Calculated properties

crystal, system, theory, remark, result
W–O bond cleavage in WO₂(OH)-OWO₂OH (a cluster model of WO₃) by OH⁻ in aqueous solution, "1 M etchant, +3 explicit H2O, hydrolytic cleavage", LC-ωPBE-D3(BJ)/SMD//B3LYP-D4, "this method missed its lab check; the vibrations don't confirm a saddle; the metal has fewer neighbors than in many solids, so may react far more easily than its film; the metal may hold too few waters; ωB97M-V's barriers on metals are below measured ones; forms with a further bridge, which can be much lower, were left out", "Gibbs energy barrier at 25 °C (largest rise from the reactants or any minimum reached first) 37.1 kJ/mol; log10 of the Eyring rate per bond in s⁻¹ (25 °C, 1 mol/L of etchant) 6.3"
oxidation of the Si–H bond in SiF₃-H by ClO⁻ in water, "3 additional explicit waters, etchant concentration 1 mol L⁻¹, via a stepwise oxidation mechanism, not the lowest route located", LC-ωPBE-D3(BJ)/SMD//B3LYP-D4, "this method missed its lab check; rough, as a constrained structure stands in for a saddle; only the oxidant's O transfer was searched, and its Cl transfer may be much faster", Gibbs energy barrier at 25 °C (largest rise from the reactants or any minimum reached first) 92.6 kJ/mol
the aqueous cleavage of the Hf-O bond of Hf(OH)3-OHf(OH)3 (a cluster model of HfO2) by HF2⁻, "3 further explicit waters, etchant at 1 mol/L, a path on which the metal first binds the new group", LC-ωPBE-D3(BJ)/SMD//B3LYP-D4, "this method missed its lab check; the metal has fewer neighbors than in many solids, so may react far more easily than its film; the metal may hold too few waters; ωB97M-V's barriers on metals are below measured ones; forms with a further bridge, which can be much lower, were left out", "Gibbs energy barrier at 25 °C (largest rise from the reactants or any minimum reached first) 62.8 kJ/mol; log10 of the Eyring rate per bond in s⁻¹ (25 °C, 1 mol/L of etchant) 1.8"
"aqueous Sc(OH)₂(H₂O)-NHSc(OH)₂(H₂O) + H₃PO₄ reaction (Sc–N cleavage, ScN cluster model)", "3 added explicit waters, c(etchant) = 1 mol/L, via initial addition of the new group to the metal", LC-ωPBE-D3(BJ)/SMD//B3LYP-D4, "this method missed its lab check; the metal has fewer neighbors than in many solids, so may react far more easily than its film; the metal may hold too few waters; ωB97M-V's barriers on metals are below measured ones; forms with a further bridge, which can be much lower, were left out", "Gibbs energy barrier at 25 °C (largest rise from the reactants or any minimum reached first, even off the path) 67.1 kJ/mol; log10 of the Eyring rate per bond in s⁻¹ (25 °C, 1 mol/L of etchant) 1.0"
"aqueous Y(OH)₂(H₂O)-OY(OH)₂(H₂O) + H₃PO₄ reaction (Y–O cleavage, Y₂O₃ cluster model)", "3 additional explicit water molecules, 1 M etchant, alternative to the lowest pathway found, incoming group binds to the metal first", ωB97M-V/C-PCM//B3LYP-D4, "this method missed its lab check; the metal has fewer neighbors than in many solids, so may react far more easily than its film; the metal may hold too few waters; ωB97M-V's barriers on metals are below measured ones; forms with a further bridge, which can be much lower, were left out", Gibbs energy barrier at 25 °C (largest rise from the reactants or any minimum reached first) 59.9 kJ/mol
"Si–O bond breaking by HF₂⁻ in aqueous solution for Si(CH₂CH₂CF₃)(OH)₂–OSiH₃, a cluster model of a low-k dielectric film or silane monolayer", "associative pathway, 3 additional explicit waters, etchant concentration 1 mol/L", LC-ωPBE-D3(BJ)/SMD//B3LYP-D4, this method missed its lab check, "Gibbs energy barrier at 25 °C (largest rise from the reactants or any minimum reached first) 61.4 kJ/mol; log10 of the Eyring rate per bond in s⁻¹ (25 °C, 1 mol/L of etchant) 2.0"
Ge-Si bond-breaking step in wet etching of SiGe (modeled by the GeH₂(SiH₃)-SiH₃ cluster) by liquid water, "in pure water, 4 extra waters treated explicitly, direct reaction without adduct formation, not the most favorable pathway found", ωB97M-V/C-PCM//B3LYP-D4, "this method missed its lab check; rough, as a constrained structure stands in for a saddle; ωB97M-V's barriers for Ge and SiGe are far above those from measured etch rates", Gibbs energy barrier at 25 °C (largest rise from the reactants or any minimum reached first) 221.4 kJ/mol
the aqueous cleavage of the Sn-O bond of Sn(OH)-OSnOH (a cluster model of SnO) by acid hydrolysis with H3O⁺, "3 further explicit waters, etchant at 1 mol/L, hydrolysis", LC-ωPBE-D3(BJ)/SMD//B3LYP-D4, "this method missed its lab check; rough, as its top isn't a saddle; the metal has fewer neighbors than in many solids, so may react far more easily than its film; the metal may hold too few waters; ωB97M-V's barriers on metals are below measured ones; forms with a further bridge, which can be much lower, were left out", "Gibbs energy barrier at 25 °C (largest rise from the reactants or any minimum reached first) 36.9 kJ/mol; log10 of the Eyring rate per bond in s⁻¹ (25 °C, 1 mol/L of etchant) 6.3"
the aqueous cleavage of the Ti-N bond of TiF3-NHTi(OH)3 (a cluster model of the oxidised surface of a nitride of Ti) by HCl, "3 further explicit waters, etchant at 1 mol/L, its parts already together, a path on which the metal first binds the new group", PBE0-D3(BJ)/SMD//B3LYP-D4, "this method missed its lab check; the metal has fewer neighbors than in many solids, so may react far more easily than its film; the metal may hold too few waters; ωB97M-V's barriers on metals are below measured ones; forms with a further bridge, which can be much lower, were left out", "Gibbs energy barrier at 25 °C (largest rise from the reactants or any minimum reached first) 41.6 kJ/mol; log10 of the Eyring rate per bond in s⁻¹ (25 °C, 1 mol/L of preassociated etchant) 5.5"
"cleavage of the Si-C bond in SiF₃-C₂H₅ by aqueous F⁻, a cluster model for as-deposited and plasma-treated low-k dielectrics", "associative pathway, 3 additional explicit waters, etchant concentration 1 mol/L", ωB97M-V/SMD//B3LYP-D4, this method missed its lab check, "Gibbs energy barrier at 25 °C (largest rise from the reactants or any minimum reached first, even off the path) 126.6 kJ/mol; log10 of the Eyring rate per bond in s⁻¹ (25 °C, 1 mol/L of etchant) -9.4; log10 of the second-order Eyring rate constant per bond in L mol⁻¹ s⁻¹ (25 °C, dilute limit) -8.7"
Ga–N bond breaking in Ga(NH₂)₂(NH₃)-NHGa(NH₂)₂(NH₃) (GaN model cluster) by H₂O₂(aq) with its O–O bond retained, "3 added explicit waters, c(etchant) = 1 mol/L, via initial addition of the new group to the metal", r2SCAN-D4/SMD//B3LYP-D4, "this method missed its lab check; the metal has fewer neighbors than in many solids, so may react far more easily than its film; the metal may hold too few waters; ωB97M-V's barriers on metals are below measured ones; forms with a further bridge, which can be much lower, were left out", "Gibbs energy barrier at 25 °C (largest rise from the reactants or any minimum reached first) 44.9 kJ/mol; log10 of the Eyring rate per bond in s⁻¹ (25 °C, 1 mol/L of etchant) 4.9"
H₃O⁺-mediated In–O bond hydrolysis in InCl₂(H₂O)–OIn(OH)₂(H₂O) (In₂O₃ cluster model) in aqueous solution, "1 M etchant, +3 explicit H2O, hydrolytic cleavage", ωB97M-V/SMD//B3LYP-D4, "this method missed its lab check; the metal has fewer neighbors than in many solids, so may react far more easily than its film; the metal may hold too few waters; ωB97M-V's barriers on metals are below measured ones; forms with a further bridge, which can be much lower, were left out", "Gibbs energy barrier at 25 °C (largest rise from the reactants or any minimum reached first) 42.3 kJ/mol; log10 of the Eyring rate per bond in s⁻¹ (25 °C, 1 mol/L of etchant) 5.4"
"breaking of the Sc-O bond in a cluster model of Sc₂O₃, Sc(OH)₂(H₂O)-OSc(OH)₂(H₂O), by HF with H₃O⁺ participation in the aqueous phase", "3 additional explicit water molecules, 1 M pre-associated etchant, alternative to the lowest pathway found, incoming group binds to the metal first", ωB97M-V/SMD//B3LYP-D4, "this method missed its lab check; the metal has fewer neighbors than in many solids, so may react far more easily than its film; the metal may hold too few waters; ωB97M-V's barriers on metals are below measured ones; forms with a further bridge, which can be much lower, were left out", Gibbs energy barrier at 25 °C (largest rise from the reactants or any minimum reached first) 55.1 kJ/mol
"ZrF₃-NH₂ + HF/H₃O⁺ reaction (aq, Zr–N cleavage, cluster model of oxidized Zr nitride surface)", "via initial addition of the incoming ligand to the metal, 1 M etchant as a preformed complex, 3 added explicit waters", LC-ωPBE-D3(BJ)/SMD//B3LYP-D4, "this method missed its lab check; the metal has fewer neighbors than in many solids, so may react far more easily than its film; the metal may hold too few waters; ωB97M-V's barriers on metals are below measured ones", "Gibbs energy barrier at 25 °C (largest rise from the reactants or any minimum reached first) 56.5 kJ/mol; log10 of the Eyring rate per bond in s⁻¹ (25 °C, 1 mol/L of preassociated etchant) 2.9"
the aqueous cleavage of the Si-N bond of Si(NHSiH3)2(OH)-NHSiH3 (a cluster model of silicon nitride) by H3PO4 with H3O⁺, "3 further explicit waters, etchant at 1 mol/L, its parts already together, a second alternative to the lowest path found, associative path", r2SCAN-D4/SMD//B3LYP-D4, this method missed its lab check; ωB97M-V's Si-N barriers are far below those from measured etch rates, Gibbs energy barrier at 25 °C (largest rise from the reactants or any minimum reached first) 55.3 kJ/mol
aqueous oxidation of the Si-Si bond of SiH2(NH2)-SiH3 (a cluster model of silicon-rich nitride) by H2O2, "3 additional explicit waters, etchant concentration 1 mol L⁻¹, via a stepwise oxidation mechanism, not the lowest route located", LC-ωPBE-D3(BJ)/SMD//B3LYP-D4, "this method missed its lab check; rough, as a constrained structure stands in for a saddle", Gibbs energy barrier at 25 °C (largest rise from the reactants or any minimum reached first) 87.1 kJ/mol
the aqueous cleavage of the Ge-Ge bond of Ge(GeH3)(OH)2-GeH3 (a cluster model of germanium) by F⁻, "6 further explicit waters, etchant at 1 mol/L, associative path", LC-ωPBE-D3(BJ)/SMD//B3LYP-D4, this method missed its lab check; ωB97M-V's barriers for Ge and SiGe are far above those from measured etch rates, "Gibbs energy barrier at 25 °C (largest rise from the reactants or any minimum reached first) 123.1 kJ/mol; log10 of the Eyring rate per bond in s⁻¹ (25 °C, 1 mol/L of etchant) -8.8"
aqueous cleavage of the Si-N bond of the silicon-rich nitride cluster model Si(SiH₃)₂(NH₂)-NHSiH₃ by OH⁻, "associative pathway, 3 additional explicit waters, etchant concentration 1 mol/L", LC-ωPBE-D3(BJ)/SMD//B3LYP-D4, this method missed its lab check; ωB97M-V's Si-N barriers are far below those from measured etch rates, "Gibbs energy barrier at 25 °C (largest rise from the reactants or any minimum reached first) 66.1 kJ/mol; log10 of the Eyring rate per bond in s⁻¹ (25 °C, 1 mol/L of etchant) 1.2"